Simulation summary

The (100) surface of Ag2NiSn [Pmn21] (4.6 Å film) was studied in vdW-DF-C09 (remark: doubtful: it includes the strain energy of another functional's geometry), where its surface energy equals 1.22 J/m2. a TiZrCS(11-20) slab [R3m] (8.4-Å-thick slab) was studied in PET-MAD-S 1.6 (machine-learned potential), where its surface energy equals 2.24 J/m2. The (11-20) face of gallium(III) sulfide (Ga2S3) [R-3c] (12.4-Å-thick slab) was studied in PET-MAD-S 1.6+D3(BJ) (machine-learned potential), where its surface energy equals 0.39 J/m2. Within SevenNet-l3i5 (machine-learned potential), a MnLaSi2(001) slab [Cmcm] (6.0-Å-thick slab) is found to have a surface energy of 1.24 J/m2. Within DFT (LDA), the (111) surface of Co [Fm-3m] (8.1 Å film) (remark: doubtful: it includes the strain energy of another functional's geometry) is found to have a surface energy of 2.60 J/m2. In the lab, Co (Fm-3m) shows a mean surface energy of 2.282 J/m² (high temperature, near melting point). Within WC, the (110) surface of Ni3Cu2Al5 [P4/mmm] (4.1 Å film) (remark: doubtful: it includes the strain energy of another functional's geometry) is found to have a surface energy of 1.77 J/m2. a Cu2Pt(001) slab [I4/mmm] (19.6-Å-thick slab) was studied in DFT (LDA) (remark: doubtful: it includes the strain energy of another functional's geometry), where its surface energy equals 2.12 J/m2. Within DFT-PBE, the (100) surface of In3NAs2 [I-4m2] (8.1 Å film) (remark: doubtful: it includes the strain energy of another functional's geometry) is found to have a surface energy of 0.46 J/m2. a wurtzite aluminum antimonide(11-20) slab [P63mc] (8.7-Å-thick slab) was studied in DFT-r2SCAN (remark: doubtful: it includes the strain energy of another functional's geometry), where its surface energy equals 0.59 J/m2. Within PET-MAD-S 1.6 (machine-learned potential), an ordered Ga0.4Al0.6P0.6As0.4(100) slab [Imm2] (4.0-Å-thick slab) is found to have a surface energy of 0.70 J/m2. Within DFT-PBEsol, a TaSiC2(11-20) slab [R3m] (8.0-Å-thick slab) is found to have a surface energy of 2.09 J/m2. The (110) surface of L10 PtFe [P4/mmm] (9.5 Å film) was studied in DFT-PBEsol, where its surface energy equals 2.53 J/m2. Within PET-MAD-S 1.6+D3(BJ) (machine-learned potential), a ZnCd2Te3(100) slab [I-4m2] (9.1-Å-thick slab) is found to have a surface energy of 0.41 J/m2. Within PET-OMat-S (machine-learned potential), a CoIn(110) slab [Pm-3m] (17.4-Å-thick slab) is found to have a surface energy of 1.02 J/m2. The (100) face of calcium diantimonide (CaSb2) [Cmcm] (4.6-Å-thick slab) was studied in DFT-PBE (remark: doubtful: it includes the strain energy of another functional's geometry), where its surface energy equals 0.50 J/m2. The (001) face of bismuth selenochloride (BiSeCl) [Pnma] (7.5-Å-thick slab) was studied in AM05 (remark: doubtful: it includes the strain energy of another functional's geometry), where its surface energy equals 0.09 J/m2. a PbGe(110) slab [F-43m] (18.2-Å-thick slab) was studied in AM05 (remark: doubtful: it includes the strain energy of another functional's geometry), where its surface energy equals 0.56 J/m2. Within DFT (LDA), a MgPbSeTe(11-20) slab [R3m] (8.5-Å-thick slab) (remark: doubtful: it includes the strain energy of another functional's geometry) is found to have a surface energy of 0.49 J/m2. Within SevenNet-0 (machine-learned potential), a C40 tantalum digermanide(0001) slab (9.0-Å-thick slab) is found to have a surface energy of 1.09 J/m2. Within DFT (LDA), the (110) surface of AlN [Fm-3m] (4.3 Å film) (remark: doubtful: it includes the strain energy of another functional's geometry) is found to have a surface energy of 4.09 J/m2. Within SevenNet-l3i5 (machine-learned potential), an ordered In0.5Al0.25Ga0.25P(010) slab [Cm] (6.1-Å-thick slab) is found to have a surface energy of 0.70 J/m2. a rock-salt magnesium selenide(110) slab (5.8-Å-thick slab) was studied in DFT-PBE, where its surface energy equals 0.84 J/m2. Within DFT-PBE, a TiHf5C6(100) slab [C2/m] (14.5-Å-thick slab) (remark: doubtful: it includes the strain energy of another functional's geometry) is found to have a surface energy of 3.66 J/m2. Within DFT-r2SCAN, the (110) face of cadmium pyrovanadate (Cd2V2O7) [C2/m] (5.5-Å-thick slab) (remark: doubtful: it includes the strain energy of another functional's geometry) is found to have a surface energy of 0.58 J/m2. Within BLYP, the (11-20) surface of KSn2AsBr2 [P-6m2] (8.3 Å film) (remark: doubtful: it includes the strain energy of another functional's geometry) is found to have a surface energy of 0.07 J/m2. The (110) surface of zinc-blende InSb [F-43m] (13.9 Å film) was studied in PET-MAD-S 1.6 (machine-learned potential), where its surface energy equals 0.47 J/m2. a TiHf2N3(001) slab [Immm] (4.7-Å-thick slab) was studied in MACE-MPA-0 (machine-learned potential), where its surface energy equals 2.73 J/m2. Within r2SCAN+D3(BJ), the (100) surface of Mg2Cu2SnSb [Pmn21] (8.7 Å film) (remark: doubtful: it includes the strain energy of another functional's geometry) is found to have a surface energy of 1.18 J/m2. Within rev-vdW-DF2, a Sn2AuLi(10-10) slab [P-3m1] (15.0-Å-thick slab) (remark: doubtful: it includes the strain energy of another functional's geometry) is found to have a surface energy of 0.84 J/m2. Within AM05, a Cr2CO(11-20) slab [P-6m2] (6.8-Å-thick slab) (remark: doubtful: it includes the strain energy of another functional's geometry) is found to have a surface energy of 2.42 J/m2. Within DFT-PBE, an ordered Si1.5Ge0.5C(100) slab [I-4m2] (9.8-Å-thick slab) (remark: doubtful: it includes the strain energy of another functional's geometry) is found to have a surface energy of 0.92 J/m2. Within PET-MAD-S 1.6 (machine-learned potential), the (100) surface of CdZn4Se5 [I-4m2] (8.2 Å film) is found to have a surface energy of 0.41 J/m2.